## orthorhombic titanium silicide (TiSi$_{2}$) in Cmcm, V_Ti–I complex
r²SCAN results
remark: not checked against measurements; the lowest interstitial has a host atom off its site, which may take a high barrier to reach; the small cell strains the interstitial, raising its energy
log10 of the vacancies per host atom needed to trap half of the I (100 °C): -43.2
log10 of the vacancies per host atom needed to trap half of the I (400 °C): -24.2
log10 of the vacancies per host atom needed to trap half of the I (800 °C): -15.3